Simulation summary

According to DD-r2SCAN, Te on O's site in monoclinic HfO2 in P21/c (on the O site with 3 Hf neighbours at a mean 2.08 Å, net spin 1 μB at charge +1 and 0 μB at charge 0) (remark: it has rearranged away from the named sites; one charge is never the lowest (negative U); such barriers missed their lab check, and real ones can be far lower) has a Marcus capture barrier (electron capture at charge +1) of 1.35 eV.
At the r²SCAN level, a Pd–H defect pair (Pd<sub>Si</sub>–H<sub>i</sub>) in Si (total spin moment of 1 μB in the 0 charge state and 0 μB in the -1 charge state) (remark: the spin is unsure; other motions may carry the capture; one vibration describes it poorly; such barriers missed their lab check, and real ones can be far lower) shows a Marcus capture barrier (hole capture at charge -1) of 0.40 eV.